| Crystal | Space group | Method | N(EF) with SOC [per eV per atom] |
|---|---|---|---|
| Sc3CuAu2 | P4/mmm | DFT (r2SCAN) | 0.64 |